Computed values

Al2PAs in P3m1, +2.4% shear strain between [1-100] and [0001] by DFT-PBEsol -> lowest optical phonon frequency at Γ (imaginary shown as negative) 82.57 cm-1, mean clamped-ion dielectric constant 8.969
GeN2OSi in Cc, +3% biaxial strain parallel to (001), zero out-of-plane strain by PET-OMAD-S (machine-learned potential) -> strain energy Es 19.33 meV per atom, mean in-plane normal stress in the tension-positive convention 8.053 GPa
indium gallium aluminum antimonide InGaAl2Sb4 in P1, P1 chemical order, 54% hetero-pairs by DFT-PBEsol -> atomic volume 30.4 Å3/atom
strontium tantalum zinc antimonide SrTaZn4Sb4 in P2/m by DFT-PBEsol -> density of electronic states g(E) within roughly 0.2 eV on either side of the Fermi level 0.411 states/eV per atom
romarchite (stannous oxide), (001) in-plane biaxial strain of -1.2% by optB88-vdW (remark: doubtful: the pseudopotential, basis or grid may have caused an error; without LO-TO splitting) -> highest Γ-point phonon frequency 448 cm-1
C2Mo3N2Nb in P3m1 by MACE-MPA-0 (machine-learned potential) -> K0 378 GPa
cesium lead tin iodide Cs2PbSnI6 in Pmc2_1 by DFT-PBE (remark: doubtful: it includes the strain energy of another functional's geometry) -> ΔHf -1.09 eV per atom
2H-copper indium oxide, (0001) in-plane biaxial strain of +2.4% by PET-OMAD-S+D3(BJ) (machine-learned potential) -> lowest optical phonon frequency at Γ (imaginary shown as negative) 25.58 cm-1
lanthanum yttrium copper oxide La2YCu3O6 in C2/m by MACE-MPA-0+D3(BJ) (machine-learned potential) -> lowest optical phonon frequency at Γ (imaginary shown as negative) 44.65 cm-1
HfTiO4 in P2/c, +0.5% uniaxial strain along [001] by DFT-PBE -> atomic volume 11.4 Å3/atom
Sn2SSe in Pmc21 by r2SCAN+rVV10 -> K0 32 GPa
BCdNaO3 in C2/c by HSE06@PBE -> calculated lowest direct bandgap 3.805 eV